Simulation summary

CdAl4As4S in R3m, (10-10) biaxial strain, ε∥ = +1%, ε⊥ = 0 / r2SCAN / strain energy per atom: 2.519 meV/atom / average in-plane normal stress (+ tensile, − compressive): 1.698 GPa
Pb3Te4 in R-3m / r2SCAN+rVV10 / volume per atom: 34 A^3/atom
Al5P2AsSb2 in I-4m2 / PBEsol / θD from the mean sound velocity: 365.2 K
YRhC2 in Amm2, -2% uniaxial strain along [010] / r2SCAN+D3(BJ)-ATM+SOC / volume per atom: 13 A^3/atom
MgHg3SeTe3 in R3m, +1.6% (0001) biaxial strain / PET-OMat-S (machine-learned potential) (remark: without LO-TO splitting) / highest optical phonon frequency at Γ: 243 cm-1
3R-molybdenum diselenide in R3m, ε_[1-100] = +1.5%, uniaxial / LDA / volume per atom: 20 A^3/atom
Hg4RhNi in I4/mmm / r2SCAN / bulk modulus: 98 GPa
Sn5C2Si3 in R3m / PBEsol / mean density of states in a window of roughly ±0.2 eV centred on EF: 0.309 states/eV per atom
Cu2GaAlSeS3 in P1 / PBEsol / transverse wave speed cT in a polycrystalline solid: 2.836 km/s / θD from the mean sound velocity: 354.8 K
Cd8S3Se5 in R3m / r2SCAN / calculated density: 5.245 g/cm^3 / ⟨dNN⟩: 2.596 Å / lattice constant a: 4.267 Å / c-axis length: 83.73 Å / average nearest-neighbor distance at the 4-coordinate Cd site: 2.615 Å
Ca2SnGeSe4 in P2/m, -2.25% biaxial strain in the (001) plane / r2SCAN / strain energy per atom: 7.396 meV/atom / average in-plane normal stress (+ tensile, − compressive): -2.082 GPa
SrAl2O4 (strontium aluminate) in P2_1/m / PBEsol / G_VRH: 84.01 GPa / polycrystalline Young's modulus (Hill): 212.7 GPa / Poisson's ratio (Voigt–Reuss–Hill average): 0.266 / longitudinal sound velocity vl (polycrystalline): 7.734 km/s / transverse wave speed cT in a polycrystalline solid: 4.366 km/s
Ga2Sb2Te5Se in Cm / r2SCAN+D3(BJ) / formation energy: -0.3 eV/atom
LaOsGe3 in I4mm / r2SCAN / mean density of states in a window of roughly ±0.2 eV centred on EF: 0.370 states/eV per atom
ZrV2 in I4/mmm / LDA / theoretical E_gap: 0.0 eV [experiment: ZrV2 (Fd-3m): band gap 0 eV (a metal, no gap)]
MnFeCo6B4 in Amm2 / rev-vdW-DF2 / net spin moment: 0.9 μ_B/atom